Calculated properties

Formula; Symmetry; Case; Method; Remark; Result
Ag4Cu3; I4mm, no. 107; -; HISS; -; density of states N(E) averaged over approximately E_F ± 0.2 eV 0.224 states/eV per atom
Sc5ZrRh4; P4/mmm, no. 123; -; r2SCAN+SOC; -; density of states N(E) averaged over approximately E_F ± 0.2 eV 0.623 states/eV per atom
Co3GaAl2; P4/mmm; (110) surface, 8.0 Å film; DFT-LDA; -; density of states N(E) averaged over approximately E_F ± 0.2 eV 0.772 states/eV per atom
Sc2ZrO; P63/mmc, no. 194; -; GGA-PBEsol; -; "density of states N(E) averaged over approximately E_F ± 0.2 eV 0.770 states/eV per atom; G_H 59.19 GPa; Hill-averaged Young's modulus 149.9 GPa; elastic stiffness coefficient c11 207.7 GPa; elastic stiffness coefficient c12 65.10 GPa; elastic stiffness coefficient c13 52.35 GPa"
Ca8PtIn2; C2/m, no. 12; (001) facet, 6.7 Å thick film; HSE; -; density of states N(E) averaged over approximately E_F ± 0.2 eV 0.867 states/eV per atom
Sr2Pd; I4/mcm, no. 140; (101) facet, 7.6 Å thick film; r²SCAN; doubtful: the cell's symmetry or starting geometry may have kept it from a lower structure; density of states N(E) averaged over approximately E_F ± 0.2 eV 0.674 states/eV per atom
AgSn2Sb; R-3m, no. 166; -; HSE; -; "density of states N(E) averaged over approximately E_F ± 0.2 eV 0.355 states/eV per atom; mean magnitude of the group velocity on the Fermi surface 11.11 10⁵ m/s"
HfCu2; I4/mmm, no. 139; (110) facet, 4.6 Å thick film; GGA-PBEsol; -; density of states N(E) averaged over approximately E_F ± 0.2 eV 0.498 states/eV per atom
Nb2CN; P3m1, no. 156; -; r²SCAN; -; density of states N(E) averaged over approximately E_F ± 0.2 eV 0.352 states/eV per atom
Fe4Co4PtNi; Amm2, no. 38; (010) facet, 5.4 Å thick film; BLYP; -; "density of states N(E) averaged over approximately E_F ± 0.2 eV 1.181 states/eV per atom; spin polarisation of the electronic states near the Fermi level -67.57 %; largest single-site spin moment (m_max) 2.950 μB"
SrNi2Si; Pmmn, no. 59; -; r²SCAN; -; density of states N(E) averaged over approximately E_F ± 0.2 eV 0.361 states/eV per atom
Ti6CSb2; Fm-3m, no. 225; (101) facet, 14.3 Å thick film; HISS; -; density of states N(E) averaged over approximately E_F ± 0.2 eV 0.482 states/eV per atom